Simulation summary

| Compound | Symmetry | Case | Functional | Remark | γ_surf [J/m^2] |
|---|---|---|---|---|---|
| orthorhombic Ag2GeS2Se | Cmc2_1 | (110) slab, 18.0 Å thick film | LDA | doubtful: it includes the strain energy of another functional's geometry | 0.4 |
| tetragonal Fe-Co compound Fe6Co | I4/mmm | (001) slab, 9.8 Å thick film | GGA-PBEsol | - | 3.0 |